First-principles data

* Mg1 N1 Ni1 Rh2 [P4/mmm], neutral Ni-site vacancy, 30-atom simulation cell, with respect to the elemental phases: PBEsol formation energy 0.65 eV
* P3 S4 Y8 [C2/m], neutral interstitial H atom, 30-site supercell: PBEsol density of states within about 0.4 eV of the Fermi level 0.347 states/eV per atom
* In5 Pt1 [C2/m], Hg atom occupying an In lattice site (site 3 of 4), sublattice concentration 1/20: r2SCAN density of states within about 0.4 eV of the Fermi level 0.255 states/eV per atom
* Ge1 N2 O1 Si1 [Pc], Cl atom occupying an O lattice site (next to 1 Ge and 1 Si), sublattice concentration 1/8: r2SCAN+D3(BJ) (remark: doubtful: it includes the strain energy of another functional's geometry) substitution energy 4.89 eV